First-principles data

| Formula | System | Theory | Remark | Result |
|---|---|---|---|---|
| hydrogen interstitial (H_i) in a-In-Ga-Zn-O with In:Ga:Zn = 10:1:1 | OH species in charge state +1, O–Zn bond length 1.93 Å, O–In bond length 2.08 Å, nonbonded H···O 1.51 Å to the next O | DFT (r2SCAN) | a learned potential made the glass; this method's wavenumbers just missed their lab check | harmonic O-H stretching frequency 3008 cm-1; O-H bond length 0.996 angstrom |
| interstitial H in amorphous In2O3 (in cells of 150 atoms) | charge state -1, H forms a hydroxyl on an O with two In neighbours (2.05, 2.09 Å), nearest other O 1.42 Å from H | DFT (r2SCAN) | a learned potential made the glass; this method's wavenumbers just missed their lab check | harmonic O-H stretching frequency 2748 cm-1; O-H bond length 1.007 angstrom; Bader charge on H 0.63 e |
| hydrogen interstitial (H_i) in a-In-Si-Zn-O with In:Si:Zn = 3:1:2 | +1 charge state, OH with O bonded to In×3 (2.11/2.15/2.54 Å), d(H···O) = 1.78 Å to the next O | DFT (r2SCAN) | a learned potential made the glass; this method's wavenumbers just missed their lab check | harmonic O-H stretching frequency 3308 cm-1; O-H bond length 0.987 angstrom; Bader charge on H 0.62 e |